DFT results

| Compound | Space group | System | Functional | e²qQ/h for ⁶⁹Ga [MHz] | Spin-up minus spin-down electron count in the atom's Voronoi cell [electrons] |
|---|---|---|---|---|---|
| wurtzite GaN | P6_3mc | lithium incorporated on the gallium sublattice, charge 0, spin 1, about Cs symmetry, nucleus: Ga with 4 N at 1.94 to 1.95 Å, 3.54 Å from the atom with the most spin | PBEsol on HSE06 geometries | -0.87 | -0.001 |